BaCu₂InS₄ [I-42m], In_Ba⁰, 32-atom cell
functional: r2SCAN meta-GGA
remark: doubtful: the average over energy may be far from the value at the Fermi level itself, and can even change the other way
density of states within about 0.4 eV of the Fermi level: 0.338 states/eV per atom

Ta₄AuC₂As [P-6m2], Sb_As, 1 in 4
functional: DFT (PBEsol)
density of states within about 0.4 eV of the Fermi level: 0.370 states/eV per atom

BaIr8P4 [P-1], Te substituting for P, 1 in 8
functional: r2SCAN+SOC
density of states within about 0.4 eV of the Fermi level: 0.417 states/eV per atom

WB [C2/c], Pt_W, 1 in 14
functional: vdW-DF-cx
density of states within about 0.4 eV of the Fermi level: 0.382 states/eV per atom

MgYPd₅P₂ [P4/mmm], Oᵢ⁰, 36-atom cell
functional: HISS
density of states within about 0.4 eV of the Fermi level: 0.186 states/eV per atom

TiAl3-type Pd3In [I4/mmm], Re substituting for In, 1 in 8
functional: HISS
density of states within about 0.4 eV of the Fermi level: 0.306 states/eV per atom

Nb₂RhCo₂ [P4/mbm], Ni_Rh, 1 in 6
functional: HSE06 hybrid DFT
density of states within about 0.4 eV of the Fermi level: 0.398 states/eV per atom

Ba₂Pt₃PdGa₄ [C222]
functional: r2SCAN meta-GGA
density of states within about 0.4 eV of the Fermi level: 0.501 states/eV per atom

Sb8Se3 [C2/m]
functional: r2SCAN+D3(BJ)
density of states within about 0.4 eV of the Fermi level: 0.146 states/eV per atom

TiV2Sb [P42/mmc], neutral V-on-Ti antisite, 32-atom cell
functional: r2SCAN meta-GGA
density of states within about 0.4 eV of the Fermi level: 1.102 states/eV per atom

α-Cr
functional: DFT-LDA
density of states within about 0.4 eV of the Fermi level: 0.825 states/eV per atom

PtNi₅Sn₂ [I4/mmm]
functional: HSE06 hybrid DFT
density of states within about 0.4 eV of the Fermi level: 0.426 states/eV per atom

Hf₆CoZn₂ [P-62m], Nb_Hf (13-fold site), 5.56% Nb
functional: BLYP
density of states within about 0.4 eV of the Fermi level: 1.112 states/eV per atom

Sr₂Au₄InSi₃ [P-4m2], Pt_Au (site 1 of 3), 25% Pt
functional: HSE06 hybrid DFT
density of states within about 0.4 eV of the Fermi level: 0.337 states/eV per atom

SrCuO₂ [Cmcm], Se_Cu, 1 in 8
functional: r2SCAN meta-GGA
density of states within about 0.4 eV of the Fermi level: 0.177 states/eV per atom

Si₅C₃ [P3m1], Cᵢ⁰, 32-atom cell
functional: rMS-RPBEl
density of states within about 0.4 eV of the Fermi level: 0.134 states/eV per atom

Y5Si3 [P63/mcm]
functional: r2SCAN meta-GGA
density of states within about 0.4 eV of the Fermi level: 0.560 states/eV per atom

MgSc₂Sn₂ [P4/mbm], Sc_Sn⁰, 30-atom cell
functional: WC
density of states within about 0.4 eV of the Fermi level: 0.683 states/eV per atom

W₂Fe₃P [P6₃/mmc], Va_P⁰, 36-atom cell
functional: optPBE-vdW
density of states within about 0.4 eV of the Fermi level: 1.143 states/eV per atom
spin polarisation near the Fermi level: -25.81 %
net spin moment of the cell: 27.21 μB
largest spin moment on one atom: 1.695 μB

BaFe₂Al₉ [P6/mmm], Va_Al⁰ (10-fold site), 24-atom cell
functional: revTPSS
density of states within about 0.4 eV of the Fermi level: 0.545 states/eV per atom

Ta2Si3Ge [Amm2]
functional: DFT-LDA
density of states within about 0.4 eV of the Fermi level: 0.287 states/eV per atom

SnSiGe₂ [P3m1]
functional: DFT (PBEsol)
density of states within about 0.4 eV of the Fermi level: 0.195 states/eV per atom

Mg₂FeCu₇In₂ [Pm], far pair
functional: DFT-LDA
density of states within about 0.4 eV of the Fermi level: 0.609 states/eV per atom
spin polarisation near the Fermi level: -28.78 %
net spin moment of the cell: 4.504 μB
largest spin moment on one atom: 2.242 μB

LiLa₄Ti₃O₁₂ [P-1], La_Ti⁰ (site 1 of 3), 40-atom cell
functional: DFT (PBEsol)
density of states within about 0.4 eV of the Fermi level: 0.186 states/eV per atom
spin polarisation near the Fermi level: 21.83 %
net spin moment of the cell: 0.935 μB
largest spin moment on one atom: 0.197 μB

Y₃ScPt₁₂ [P4/mmm], Zr_Y (site 2 of 2), 1 in 6
functional: vdW-DF2
density of states within about 0.4 eV of the Fermi level: 0.605 states/eV per atom

CaYAuGe [F-43m]
functional: DFT (PBEsol)
density of states within about 0.4 eV of the Fermi level: 0.359 states/eV per atom

Sc₄BBr₃Cl₂ [P-1], Se_Br (site 1 of 2), 1 in 9
functional: HSE06 hybrid DFT
density of states within about 0.4 eV of the Fermi level: 0.283 states/eV per atom

Ti₅In [Amm2]
functional: DFT (PBEsol)
density of states within about 0.4 eV of the Fermi level: 1.289 states/eV per atom

FeRh₄ZnSn₂ [P4/mmm]
functional: r2SCAN meta-GGA
density of states within about 0.4 eV of the Fermi level: 0.474 states/eV per atom
spin polarisation near the Fermi level: -43.11 %
largest spin moment on one atom: 3.420 μB

Rh₂PtIn [P4/mmm]
functional: HSEsol
density of states within about 0.4 eV of the Fermi level: 0.527 states/eV per atom

HfB₂ [P-3m1], Mg_Hf, 1 in 18
functional: HSE06 hybrid DFT
density of states within about 0.4 eV of the Fermi level: 0.061 states/eV per atom

ZrNb5Mo10 [I41/amd], far pair
functional: r2SCAN meta-GGA
density of states within about 0.4 eV of the Fermi level: 0.611 states/eV per atom
interaction energy of the pair (negative for attraction): 0.072 eV